{"compound": "SrAl6ZrO12", "space_group": "C2", "system": "-2% biaxial strain in the (100) plane", "method": "SevenNet-l3i5+D3(BJ) (machine-learned potential)", "volume per atom [Å3/atom]": 11.7}
{"compound": "wurtzite cadmium selenide", "method": "HSEsol", "computed E_gap [eV]": 1.36, "expt.": "band gap = 1.7 eV (hexagonal)"}
{"compound": "S3TeZn4", "space_group": "Cm", "method": "DFT-PBE", "m_e* [m₀]": 0.14}
{"compound": "O6SnSr2Ti", "space_group": "Fm-3m", "method": "DFT-PBEsol", "frequency of the lowest Γ-point optical mode (negative values denote imaginary frequencies) [cm^-1]": -138.1}
{"compound": "Ba2BiNbO6", "space_group": "P4/mmm", "system": "P = 4.5 GPa", "method": "PET-MAD-S 1.6 (machine-learned potential)", "volume per atom [Å3/atom]": 15.2}
{"compound": "AsBrPbSr", "space_group": "Pmm2", "method": "PBE+D3(BJ)", "volume per atom [Å3/atom]": 42.1}
{"compound": "Ge2O10Si3", "space_group": "C2", "method": "DFT-PBE", "remark": "doubtful: it relaxed to a cell whose proportions differ from the given one's by over 8%", "volume per atom [Å3/atom]": 23.1}
{"compound": "thallium gallium telluride (TlGaTe2)", "space_group": "R-3m", "method": "DFT-PBEsol", "volumetric mass density [g/cm3]": 7.840, "average nearest-neighbour interatomic distance [Å]": 2.958, "unit-cell edge length a [Å]": 4.151, "c lattice constant [Å]": 22.54, "average Tl-site bond length (6 nearest neighbors) [Å]": 3.250}